Task: estimate the B3LYP-D4/C-PCM result for the fourth transition state in the aqueous cleavage of the Si-N bond of Si(NHSiH3)(NH2)2-NHSiH3 (a cluster model of silicon nitride) by water (helped by H3PO4) (3 further explicit waters, etchant at 1 mol/L, associative path; at this point: H transfer).
Answer: Si–N distance to the leaving group 1.803 Å and modulus of the imaginary frequency ωi 931 cm-1

Task: estimate the r2SCAN+rVV10 result for HfCl4 adsorbed on a full inhibitor layer of 3-hexyne (bound by hexyne → C6H9* + ½ H2; 3.0 per nm²) on Pt (111), bare (lateral cell area: 1.67 nm²) (remark: not checked against measurements).
Answer: E_ads of the molecule (negative = bound) -0.52 eV

Task: estimate the DFT (r2SCAN) result for the Sn_Si-N_i complex in c-Si (global-minimum configuration found for each charge state).
Answer: P_min (q = 0), lowest principal value of the elastic dipole tensor Pij (P > 0 for expansion) -1.4 eV, middle principal value of the elastic dipole tensor Pij at q = 0 (positive = expands the crystal) 11.1 eV and elastic dipole tensor, max. principal value (q = 0, > 0 for expansion) 20.1 eV

Task: estimate the B2GP-PLYP-D3(BJ)//ωB97X-D3(BJ) result for the gas-phase ion-pair formation e⁻ + SiEt(NMe2) → SiEt⁺ + NMe2⁻ + e⁻ (remark: not checked against measurements).
Answer: thermochemical onset at 0 K 10.30 eV

Q: What does DFT (r2SCAN) give for a Zn atom (bonded to 4 O at 1.92 to 2.02 Å) in amorphous In-Zn oxide (In:Zn = 1:1) (defect-free, quenched sample 3) (remark: such values missed their lab check; a learned potential made the glass)?
A: The ⁶⁷Zn quadrupole coupling constant (C_Q) is 22.4 MHz and the asymmetry ηQ of the quadrupole coupling tensor is 0.66.

Q: What does ωB97M-V/SMD//B3LYP-D4 give for the aqueous Si(OSiH3)F2-OSiH3 + H3PO4 reaction (Si–O cleavage, SiO2 cluster model) (1 M etchant, 3 more waters treated explicitly, associative channel) (remark: this method missed its lab check)?
A: The ΔG‡(25 °C, largest rise from reactants or any earlier minimum) is 59.7 kJ mol⁻¹, the log10 of the Eyring rate constant per bond (s⁻¹) at 25 °C and 1 M etchant is 2.3 and the log10 of the dilute-limit bimolecular TST rate constant per bond in M⁻¹ s⁻¹ at 25 °C is 2.3.

Q: What does DFT (r2SCAN) give for hexagonal Si3N4 in P6_3/m, hexagonal (beta-Si3N4 structure type, [10-10] compression test, cell otherwise relaxed)?
A: The transverse strain along [0001] at 12% compressive strain is 2.0 %, the transverse strain along [0001] at 13% compressive strain is 2.3 % and the transverse strain along [0001] at 14% compressive strain is 2.6 %.

Q: What does LAK ΔSCF on r2SCAN geometries give for an O atom (neighbours Ga at 1.87 Å (which has 4 O), Zn at 1.91 Å (5 O), Zn at 2.15 Å (3 O), In at 2.37 Å (5 O); 3.12 Å from the defect) at an O vacancy holding one H (charge -1; as H on metal; the missing O was bonded to 2 In, 1 Ga and 1 Zn; nearest metals In at 2.1 Å, Zn at 2.1 Å, Ga at 2.1 Å, In at 2.2 Å and Zn at 3.3 Å) in amorphous InGaZnO_x (In/Ga/Zn molar ratio 2/1/3) (remark: not checked against measurements; a learned potential made the glass; metals trap two of the electrons, and in HSE06 such forms are almost never as stable as charge +1; includes a lasting rearrangement of the glass; without the cell's charged background, about 0.2 eV higher per unit of positive charge)?
A: The core-electron binding energy shift ΔCEBE of O 1s from the O mean in the defect-free film is 0.30 eV.

Q: What does DFT (r2SCAN) give for an In atom (bonded to 6 O; 2.81 Å from the defect) at interstitial H (charge -1; as a hydroxyl; nearest metals Ga at 2.4 Å, In at 2.5 Å, In at 2.8 Å, In at 3.2 Å and Zn at 3.3 Å) in a-InGaZnO4 obtained at a quenching rate of 3 K ps⁻¹ (remark: such values missed their lab check, which had only other elements; a learned potential made the glass; it may ionize in a larger cell; metals trap two of the electrons, and in HSE06 such forms are almost never as stable as charge +1; includes a lasting rearrangement of the glass)?
A: The ¹¹⁵In quadrupolar coupling constant C_Q is 174 MHz and the asymmetry ηQ of the quadrupole coupling tensor is 0.81.

Task: estimate the optB88-vdW//rev-vdW-DF2 result for (CH3)3CNH2 adsorbed on Mo/Si-terminated tetragonal MoSi2(110) (remark: the same calculation in rev-vdW-DF2 missed its lab check).
Answer: ΔE_ads (negative for stable adsorption) -1.42 eV and formation energy E_f with respect to gaseous CH4, NH3 and H2 1.18 eV

Q: What does unimolecular rate theory on ωB97M(2)//PBE0-D3(BJ) give for gaseous Si(CH3)3(OCH(CH2N(CH3)2)(CH3)) (p = 10 Pa, p(N2) = 100 Pa) (remark: the same calculation in ωB97M-V missed its lab check on main-group rates; faster routes may be missing)?
A: The log10 of the upper-bound overall first-order rate of one-step unimolecular decomposition in s⁻¹ at 100 °C is -22.8, the log10 of the upper-bound overall first-order rate of one-step unimolecular decomposition in s⁻¹ at 200 °C is -14.4, the log10 of the upper-bound overall first-order rate of one-step unimolecular decomposition in s⁻¹ at 300 °C is -8.1, the log10 of the upper-bound overall first-order rate of one-step unimolecular decomposition in s⁻¹ at 400 °C is -3.7 and the minimum possible temperature for the overall single-step unimolecular decomposition rate to reach 0.01 s⁻¹ is 445 °C.

Task: estimate the ωB97M-V//ωB97X-D3(BJ) result for gaseous ReOF⁻ (anion of: fluorooxorhenium).
Answer: spin multiplicity of the ground state 2